Relaxed structures from a DFT study of Mo(CH2CHCHCH2)(CH2CHCCH2) adsorbed on Mo(110) precovered with 8.0 O per nm²

They can include metastable forms and reference structures, such as a clean host or a free molecule. Learned potentials proposed many of the starting structures, and made any amorphous part.

A slab (C8H11Mo65O9), relaxed in rev-vdW-DF2 with the first 32 atoms held:
93
Lattice="10.9074 0 0 -3.6358 10.2836 0 0 0 25" pbc="T T F"
Mo 0 0 6
Mo 2.727 0 6
Mo 5.454 0 6
Mo 8.181 0 6
Mo -0.909 2.571 6
Mo 1.818 2.571 6
Mo 4.545 2.571 6
Mo 7.272 2.571 6
Mo -1.818 5.142 6
Mo 0.909 5.142 6
Mo 3.636 5.142 6
Mo 6.363 5.142 6
Mo -2.727 7.713 6
Mo 0 7.713 6
Mo 2.727 7.713 6
Mo 5.454 7.713 6
Mo 0.909 1.285 8.226
Mo 3.636 1.285 8.226
Mo 6.363 1.285 8.226
Mo 9.089 1.285 8.226
Mo 0 3.856 8.226
Mo 2.727 3.856 8.226
Mo 5.454 3.856 8.226
Mo 8.181 3.856 8.226
Mo -0.909 6.427 8.226
Mo 1.818 6.427 8.226
Mo 4.545 6.427 8.226
Mo 7.272 6.427 8.226
Mo -1.818 8.998 8.226
Mo 0.909 8.998 8.226
Mo 3.636 8.998 8.226
Mo 6.363 8.998 8.226
Mo -0.909 2.594 10.415
Mo 4.521 2.588 10.445
Mo 0.924 5.147 10.448
Mo 4.525 10.278 10.438
Mo 2.692 0.033 10.475
Mo 5.443 0.023 10.46
Mo 10.872 0.011 10.465
Mo 1.794 2.58 10.488
Mo 7.238 2.589 10.454
Mo 3.633 5.141 10.481
Mo 6.341 5.149 10.475
Mo 9.075 5.144 10.467
Mo -0.013 7.727 10.491
Mo 2.72 7.715 10.451
Mo 5.444 7.72 10.511
Mo 8.145 7.737 10.472
Mo 9.027 1.369 12.518
Mo 8.25 3.93 12.633
Mo 0.785 9.021 12.638
Mo 3.612 1.315 12.71
Mo 6.28 1.319 12.663
Mo 0.774 1.352 12.71
Mo 2.735 3.912 12.742
Mo 5.493 3.866 12.718
Mo -0.049 4.01 12.689
Mo -0.947 6.526 12.663
Mo 1.778 6.477 12.712
Mo 4.482 6.48 12.722
Mo 3.515 9.046 12.716
Mo -2.036 9.131 12.693
Mo 7.281 6.45 12.752
Mo 6.161 9.035 12.895
O -0.531 9.948 13.845
O 2.198 2.229 13.854
O 4.169 4.809 13.899
O 6.934 4.769 13.9
O 1.379 4.857 13.916
O 5.903 7.323 13.944
O -2.233 7.443 13.89
O 0.437 7.436 13.868
O 3.148 7.431 13.914
C 10.017 1.813 14.396
H 7.369 9.401 14.508
C 5.178 1.993 14.609
C 9.734 3.279 14.578
Mo 8.25 0.327 14.67
H 4.18 1.631 14.924
H 5.211 3.056 14.91
H 8.743 3.511 15.017
H -0.432 3.834 15.188
C 6.258 1.248 15.291
H 1.767 9.532 15.274
C 6.59 9.761 15.265
C 10.232 0.894 15.491
C 2.543 10.165 15.713
H 6.951 1.895 15.876
H 6.616 9.075 16.116
H 10.244 1.288 16.518
C 3.568 9.562 16.452
H 3.583 8.479 16.571
H 4.125 10.143 17.198

A slab (C8H11Mo65O9), relaxed in rev-vdW-DF2 with the first 32 atoms held:
93
Lattice="10.9074 0 0 -3.6358 10.2836 0 0 0 25" pbc="T T F"
Mo 0 0 6
Mo 2.727 0 6
Mo 5.454 0 6
Mo 8.181 0 6
Mo -0.909 2.571 6
Mo 1.818 2.571 6
Mo 4.545 2.571 6
Mo 7.272 2.571 6
Mo -1.818 5.142 6
Mo 0.909 5.142 6
Mo 3.636 5.142 6
Mo 6.363 5.142 6
Mo -2.727 7.713 6
Mo 0 7.713 6
Mo 2.727 7.713 6
Mo 5.454 7.713 6
Mo 0.909 1.285 8.226
Mo 3.636 1.285 8.226
Mo 6.363 1.285 8.226
Mo 9.089 1.285 8.226
Mo 0 3.856 8.226
Mo 2.727 3.856 8.226
Mo 5.454 3.856 8.226
Mo 8.181 3.856 8.226
Mo -0.909 6.427 8.226
Mo 1.818 6.427 8.226
Mo 4.545 6.427 8.226
Mo 7.272 6.427 8.226
Mo -1.818 8.998 8.226
Mo 0.909 8.998 8.226
Mo 3.636 8.998 8.226
Mo 6.363 8.998 8.226
Mo 2.717 0.024 10.44
Mo 1.792 2.581 10.438
Mo 4.539 2.581 10.444
Mo 7.281 2.577 10.443
Mo -0.028 7.717 10.425
Mo 5.429 0.021 10.459
Mo 8.149 0.011 10.493
Mo 10.893 0.007 10.493
Mo 9.985 2.571 10.47
Mo -1.809 5.144 10.457
Mo 6.356 5.149 10.481
Mo 0.879 5.156 10.462
Mo 3.603 5.154 10.494
Mo 2.693 7.736 10.478
Mo 5.416 7.747 10.491
Mo 8.147 7.731 10.466
Mo 0.852 1.236 12.629
Mo 2.751 3.93 12.65
Mo 7.152 6.445 12.642
Mo 0.772 9.04 12.596
Mo 8.987 1.309 12.701
Mo 3.633 1.405 12.674
Mo 6.291 1.411 12.704
Mo 0.024 3.848 12.739
Mo 8.163 3.908 12.69
Mo 5.433 3.961 12.654
Mo -0.993 6.452 12.679
Mo 1.675 6.544 12.72
Mo 4.442 6.53 12.71
Mo -1.859 8.923 12.705
Mo 6.221 9.01 12.783
Mo 3.492 9.138 12.822
O -0.394 2.198 13.86
O 7.7 2.301 13.895
O -1.336 4.846 13.883
O 1.414 4.849 13.868
O 4.12 4.816 13.875
O 6.839 4.841 13.862
O 5.927 7.319 13.926
O 3.099 7.4 13.906
O -3.174 9.898 13.867
H 2.6 1.823 14.257
C -0.504 9.226 14.504
C 4.986 9.919 14.631
C -1.152 7.927 14.679
Mo 1.481 10.281 14.727
H -0.469 7.058 14.794
H 9.046 0.631 14.872
C 3.375 1.332 15.016
H 5.691 9.2 15.08
C 3.665 9.805 15.332
C 3.013 0.009 15.447
H -1.978 7.875 15.404
H 3.382 8.776 15.624
H 3.503 2.117 15.77
H 7.232 1.554 16.107
C 6.829 0.542 16.219
H -0.902 10.071 16.483
C 5.676 0.329 16.979
H 1.772 9.597 17.297
H 5.239 1.142 17.559

A slab (C8H11Mo65O9), relaxed in rev-vdW-DF2 with the first 32 atoms held:
93
Lattice="10.9074 0 0 -3.6358 10.2836 0 0 0 25" pbc="T T F"
Mo 0 0 6
Mo 2.727 0 6
Mo 5.454 0 6
Mo 8.181 0 6
Mo -0.909 2.571 6
Mo 1.818 2.571 6
Mo 4.545 2.571 6
Mo 7.272 2.571 6
Mo -1.818 5.142 6
Mo 0.909 5.142 6
Mo 3.636 5.142 6
Mo 6.363 5.142 6
Mo -2.727 7.713 6
Mo 0 7.713 6
Mo 2.727 7.713 6
Mo 5.454 7.713 6
Mo 0.909 1.285 8.226
Mo 3.636 1.285 8.226
Mo 6.363 1.285 8.226
Mo 9.089 1.285 8.226
Mo 0 3.856 8.226
Mo 2.727 3.856 8.226
Mo 5.454 3.856 8.226
Mo 8.181 3.856 8.226
Mo -0.909 6.427 8.226
Mo 1.818 6.427 8.226
Mo 4.545 6.427 8.226
Mo 7.272 6.427 8.226
Mo -1.818 8.998 8.226
Mo 0.909 8.998 8.226
Mo 3.636 8.998 8.226
Mo 6.363 8.998 8.226
Mo -0.916 2.603 10.427
Mo 4.535 2.589 10.445
Mo 0.918 5.155 10.437
Mo 6.356 5.154 10.435
Mo 2.704 7.703 10.436
Mo 4.511 10.282 10.438
Mo 2.705 0.037 10.499
Mo 5.448 0.004 10.472
Mo 10.868 0.022 10.481
Mo 1.801 2.591 10.507
Mo 7.23 2.605 10.46
Mo 3.632 5.138 10.457
Mo 9.071 5.149 10.458
Mo -0.014 7.726 10.502
Mo 5.454 7.703 10.494
Mo 8.159 7.752 10.479
Mo 8.99 1.343 12.557
Mo 8.237 3.925 12.617
Mo 4.541 6.477 12.638
Mo 0.719 1.322 12.729
Mo 3.521 1.293 12.669
Mo 6.216 1.342 12.732
Mo 5.428 3.848 12.715
Mo 2.696 3.856 12.686
Mo -0.108 4.015 12.677
Mo 1.847 6.419 12.734
Mo 7.308 6.442 12.734
Mo -0.904 6.531 12.658
Mo 0.821 9.034 12.728
Mo 3.587 8.999 12.667
Mo -1.987 9.126 12.714
Mo 6.186 9.066 12.886
O 2.166 2.222 13.853
O 1.401 4.789 13.902
O 6.883 4.782 13.861
O 3.247 7.339 13.889
O 5.929 7.299 13.906
O -2.214 7.446 13.882
O 0.481 7.373 13.89
O -0.517 9.972 13.894
O 2.417 9.949 13.994
C 9.785 1.797 14.494
H 7.247 9.466 14.514
C 9.654 3.279 14.58
Mo 7.994 0.268 14.733
C 5.305 2.353 14.657
H 5.033 3.441 14.792
H 4.398 1.819 14.989
H 8.711 3.646 15.024
H -0.445 3.785 15.146
C 6.367 9.755 15.212
C 10.054 0.886 15.539
C 6.467 2 15.504
H 7.198 2.789 15.701
H 6.386 9.026 16.03
H 5.545 0.219 16.261
C 6.427 0.863 16.343
H 10.219 1.232 16.565
C 7.549 0.357 17.032
H 8.29 1.039 17.45
H 3.811 9.685 17.551

A slab (C8H11Mo65O9), relaxed in rev-vdW-DF2 with the first 32 atoms held:
93
Lattice="10.9074 0 0 -3.6358 10.2836 0 0 0 25" pbc="T T F"
Mo 0 0 6
Mo 2.727 0 6
Mo 5.454 0 6
Mo 8.181 0 6
Mo -0.909 2.571 6
Mo 1.818 2.571 6
Mo 4.545 2.571 6
Mo 7.272 2.571 6
Mo -1.818 5.142 6
Mo 0.909 5.142 6
Mo 3.636 5.142 6
Mo 6.363 5.142 6
Mo -2.727 7.713 6
Mo 0 7.713 6
Mo 2.727 7.713 6
Mo 5.454 7.713 6
Mo 0.909 1.285 8.226
Mo 3.636 1.285 8.226
Mo 6.363 1.285 8.226
Mo 9.089 1.285 8.226
Mo 0 3.856 8.226
Mo 2.727 3.856 8.226
Mo 5.454 3.856 8.226
Mo 8.181 3.856 8.226
Mo -0.909 6.427 8.226
Mo 1.818 6.427 8.226
Mo 4.545 6.427 8.226
Mo 7.272 6.427 8.226
Mo -1.818 8.998 8.226
Mo 0.909 8.998 8.226
Mo 3.636 8.998 8.226
Mo 6.363 8.998 8.226
Mo 2.733 0.01 10.439
Mo 4.544 2.575 10.448
Mo -1.805 5.128 10.448
Mo 0.927 5.127 10.449
Mo 6.354 5.125 10.411
Mo 0.013 7.709 10.441
Mo 7.306 2.542 10.46
Mo -0.884 2.555 10.478
Mo 1.826 2.561 10.469
Mo 3.66 5.13 10.479
Mo -2.696 7.7 10.452
Mo 2.76 7.68 10.507
Mo 5.473 7.696 10.493
Mo -3.611 10.261 10.489
Mo 1.833 10.276 10.48
Mo 4.594 10.258 10.497
Mo -0.01 3.801 12.624
Mo 8.187 3.813 12.602
Mo 7.35 6.322 12.569
Mo 0.972 1.21 12.69
Mo 6.425 1.194 12.655
Mo 3.706 1.284 12.679
Mo 5.506 3.731 12.657
Mo 2.714 3.879 12.741
Mo -0.804 6.456 12.717
Mo 1.884 6.462 12.669
Mo 3.78 8.92 12.723
Mo -1.673 8.966 12.704
Mo 1.03 9.012 12.655
Mo 9.148 1.168 12.773
Mo 4.72 6.304 12.799
Mo 6.556 8.912 12.825
O 9.444 2.92 13.843
O 2.335 0.324 13.874
O 7.663 0.328 13.923
O 5.024 0.351 13.864
O 1.296 2.938 13.862
O 4.092 2.907 13.883
O 3.15 5.507 13.906
O 5.055 7.997 13.939
O 2.27 8.066 13.885
H -0.395 5.331 14.29
C 7.612 5.437 14.446
C 6.133 5.233 14.53
C 10.421 0.365 14.64
Mo -2.519 7.52 14.728
H 5.89 4.176 14.82
H 0.284 1.128 14.869
H 9.492 0.769 15.074
C -0.994 5.942 15.096
H 5.573 5.874 15.235
C 7.155 9.394 15.363
C 8.618 5.419 15.455
H 6.305 8.764 15.679
H -0.267 6.097 15.9
H -1.803 10.072 16.016
C -2.586 9.326 16.186
H 8.381 5.154 16.492
C -2.287 8.181 16.934
H 7.808 7.564 17.34
H -1.33 8.107 17.45

A slab (C8H11Mo65O9), relaxed in rev-vdW-DF2 with the first 32 atoms held:
93
Lattice="10.9074 0 0 -3.6358 10.2836 0 0 0 25" pbc="T T F"
Mo 0 0 6
Mo 2.727 0 6
Mo 5.454 0 6
Mo 8.181 0 6
Mo -0.909 2.571 6
Mo 1.818 2.571 6
Mo 4.545 2.571 6
Mo 7.272 2.571 6
Mo -1.818 5.142 6
Mo 0.909 5.142 6
Mo 3.636 5.142 6
Mo 6.363 5.142 6
Mo -2.727 7.713 6
Mo 0 7.713 6
Mo 2.727 7.713 6
Mo 5.454 7.713 6
Mo 0.909 1.285 8.226
Mo 3.636 1.285 8.226
Mo 6.363 1.285 8.226
Mo 9.089 1.285 8.226
Mo 0 3.856 8.226
Mo 2.727 3.856 8.226
Mo 5.454 3.856 8.226
Mo 8.181 3.856 8.226
Mo -0.909 6.427 8.226
Mo 1.818 6.427 8.226
Mo 4.545 6.427 8.226
Mo 7.272 6.427 8.226
Mo -1.818 8.998 8.226
Mo 0.909 8.998 8.226
Mo 3.636 8.998 8.226
Mo 6.363 8.998 8.226
Mo 8.176 0.009 10.442
Mo 0.886 5.127 10.412
Mo -0.022 7.73 10.437
Mo 2.701 7.728 10.429
Mo 2.713 0.012 10.463
Mo 5.442 0.001 10.458
Mo 1.827 2.553 10.466
Mo 4.519 2.595 10.475
Mo 7.242 2.591 10.482
Mo 9.993 2.568 10.49
Mo 3.603 5.155 10.468
Mo 6.319 5.179 10.494
Mo 9.06 5.163 10.479
Mo 5.414 7.741 10.48
Mo 8.149 7.735 10.478
Mo 7.267 10.272 10.477
Mo 6.377 1.397 12.624
Mo -0.114 3.837 12.644
Mo 1.656 6.401 12.579
Mo 0.932 8.974 12.636
Mo 0.91 1.336 12.724
Mo 3.654 1.282 12.744
Mo 9.056 1.384 12.688
Mo 8.052 3.941 12.715
Mo 5.284 3.981 12.747
Mo -0.992 6.378 12.653
Mo 7.09 6.54 12.748
Mo 4.397 6.562 12.668
Mo -1.804 8.989 12.731
Mo 3.646 9.114 12.736
Mo 6.302 9.118 12.703
Mo 2.591 3.919 12.754
O 5.062 2.249 13.88
O -0.433 2.268 13.902
O 2.308 2.252 13.93
O 7.73 2.291 13.888
O -1.367 4.786 13.883
O 6.745 4.891 13.902
O -2.299 7.335 13.871
O -3.141 9.948 13.877
O -0.339 9.879 13.893
C 4.045 5.003 14.381
C 2.591 5.413 14.428
H 4.739 5.93 14.557
C 4.974 9.778 14.593
Mo 2.171 7.662 14.721
H 8.752 0.53 14.948
H 5.855 9.194 14.935
H 5.929 0.502 15.179
H 4.367 4.354 15.214
C 3.765 9.155 15.214
H -0.04 6.125 15.314
C 2.565 9.828 15.631
C 2.031 5.605 15.739
H 4.037 8.262 15.834
C 0.807 6.229 15.995
C 1.638 9.14 16.424
H 2.718 5.45 16.585
H 0.636 9.548 16.563
H 0.549 6.472 17.026
H 2.002 8.476 17.215

A slab (C8H11Mo65O9), relaxed in rev-vdW-DF2 with the first 32 atoms held:
93
Lattice="10.9074 0 0 -3.6358 10.2836 0 0 0 25" pbc="T T F"
Mo 0 0 6
Mo 2.727 0 6
Mo 5.454 0 6
Mo 8.181 0 6
Mo -0.909 2.571 6
Mo 1.818 2.571 6
Mo 4.545 2.571 6
Mo 7.272 2.571 6
Mo -1.818 5.142 6
Mo 0.909 5.142 6
Mo 3.636 5.142 6
Mo 6.363 5.142 6
Mo -2.727 7.713 6
Mo 0 7.713 6
Mo 2.727 7.713 6
Mo 5.454 7.713 6
Mo 0.909 1.285 8.226
Mo 3.636 1.285 8.226
Mo 6.363 1.285 8.226
Mo 9.089 1.285 8.226
Mo 0 3.856 8.226
Mo 2.727 3.856 8.226
Mo 5.454 3.856 8.226
Mo 8.181 3.856 8.226
Mo -0.909 6.427 8.226
Mo 1.818 6.427 8.226
Mo 4.545 6.427 8.226
Mo 7.272 6.427 8.226
Mo -1.818 8.998 8.226
Mo 0.909 8.998 8.226
Mo 3.636 8.998 8.226
Mo 6.363 8.998 8.226
Mo 1.794 2.566 10.45
Mo 4.539 2.552 10.393
Mo 3.66 5.13 10.42
Mo 1.836 10.276 10.417
Mo 2.699 0.005 10.461
Mo 8.176 0.001 10.468
Mo -0.867 2.548 10.476
Mo 7.292 2.561 10.458
Mo -1.795 5.142 10.498
Mo 0.937 5.141 10.463
Mo 6.383 5.134 10.481
Mo 0.02 7.724 10.484
Mo 2.739 7.703 10.47
Mo 5.454 7.703 10.46
Mo 8.179 7.694 10.529
Mo 7.252 10.276 10.461
Mo 3.628 1.288 12.6
Mo 8.247 3.734 12.591
Mo 5.563 3.807 12.641
Mo 2.911 3.876 12.612
Mo 0.881 8.928 12.619
Mo 6.253 1.296 12.672
Mo 9.005 1.283 12.726
Mo 1.9 6.401 12.691
Mo 4.631 6.47 12.666
Mo 6.382 8.918 12.678
Mo -1.775 9 12.708
Mo 3.607 8.982 12.729
Mo 0.819 1.169 12.798
Mo 0.116 3.936 12.799
Mo -0.908 6.352 12.785
Mo 7.5 6.431 12.984
O 6.901 4.718 13.818
O 4.298 4.861 13.812
O 7.558 0.334 13.878
O 10.257 0.277 13.9
O 2.189 8.012 13.88
O 4.944 8.003 13.902
O -0.434 8.075 13.89
O 1.728 4.644 14.049
O 7.692 8.126 13.967
Mo 1.772 2.648 14.592
C 2.144 0.361 14.727
C 3.294 1.282 14.744
C 9.06 2.946 14.685
C 4.686 1.043 14.842
C 5.649 2.126 14.774
C -0.61 3.72 14.905
C -0.633 5.178 14.89
C -1.833 5.996 14.893
H 9.153 1.91 15.048
H 5.223 3.114 14.996
H 5.032 0.052 15.169
H 8.166 3.384 15.158
H 8.158 5.498 15.223
H 1.22 0.811 15.266
H 6.596 1.956 15.291
H 0.256 5.662 15.302
H -1.426 9.689 15.268
H -1.688 6.964 15.376
H 0.098 3.323 15.701

A slab (Mo64O9), relaxed in rev-vdW-DF2 with the first 32 atoms held:
73
Lattice="10.9074 0 0 -3.6358 10.2836 0 0 0 25" pbc="T T F"
Mo 0 0 6
Mo 2.727 0 6
Mo 5.454 0 6
Mo 8.181 0 6
Mo -0.909 2.571 6
Mo 1.818 2.571 6
Mo 4.545 2.571 6
Mo 7.272 2.571 6
Mo -1.818 5.142 6
Mo 0.909 5.142 6
Mo 3.636 5.142 6
Mo 6.363 5.142 6
Mo -2.727 7.713 6
Mo 0 7.713 6
Mo 2.727 7.713 6
Mo 5.454 7.713 6
Mo 0.909 1.285 8.226
Mo 3.636 1.285 8.226
Mo 6.363 1.285 8.226
Mo 9.089 1.285 8.226
Mo 0 3.856 8.226
Mo 2.727 3.856 8.226
Mo 5.454 3.856 8.226
Mo 8.181 3.856 8.226
Mo -0.909 6.427 8.226
Mo 1.818 6.427 8.226
Mo 4.545 6.427 8.226
Mo 7.272 6.427 8.226
Mo -1.818 8.998 8.226
Mo 0.909 8.998 8.226
Mo 3.636 8.998 8.226
Mo 6.363 8.998 8.226
Mo 5.432 0.005 10.438
Mo 8.165 0.029 10.445
Mo 1.79 2.587 10.443
Mo -0.008 7.722 10.437
Mo -0.008 0.029 10.462
Mo 2.728 0.004 10.454
Mo 4.525 2.565 10.462
Mo 7.259 2.571 10.47
Mo 9.99 2.578 10.489
Mo 0.884 5.15 10.472
Mo 3.6 5.153 10.51
Mo 6.341 5.151 10.497
Mo 9.082 5.151 10.477
Mo 2.706 7.736 10.476
Mo 5.422 7.744 10.478
Mo 8.155 7.74 10.474
Mo 3.679 1.335 12.561
Mo -1.797 8.95 12.601
Mo 0.799 9.035 12.632
Mo 3.526 9.13 12.626
Mo 0.943 1.252 12.678
Mo 9.062 1.339 12.676
Mo 6.363 1.381 12.683
Mo 2.744 3.864 12.707
Mo 8.146 3.915 12.729
Mo 5.418 3.965 12.673
Mo -1.048 6.413 12.66
Mo 1.587 6.474 12.702
Mo 7.125 6.453 12.668
Mo 6.255 9.048 12.722
Mo 0.019 3.834 12.758
Mo 4.391 6.572 12.751
O 2.917 7.623 13.818
O -3.114 9.843 13.811
O -0.387 2.14 13.869
O 7.712 2.232 13.892
O 1.411 4.84 13.885
O -1.339 4.871 13.9
O 4.087 4.865 13.867
O 6.812 4.856 13.89
O 5.865 7.433 13.898
